1. ordered Ba0.2Ca0.8Te (C2/m, No. 12): r²SCAN+rVV10 compression modulus 39 GPa
2. Ni5N (Cmmm, No. 65): r2SCAN compression modulus 216 GPa
3. Sc5SbSe4 (Immm, No. 71): r2SCAN compression modulus 83 GPa
4. TiTa3Si2 (Cmmm): r2SCAN compression modulus 209 GPa
5. Hg2(S3)(SO4) (P-1, No. 2): r²SCAN+rVV10 compression modulus 35 GPa
6. scandium disilicate (P4_32_12, No. 96): r2SCAN compression modulus 182 GPa
7. PbIn6Hf(BO3)8 (R-3, No. 148): r2SCAN compression modulus 157 GPa
8. NaLiTe (Pnma, No. 62): r²SCAN+rVV10 compression modulus 27 GPa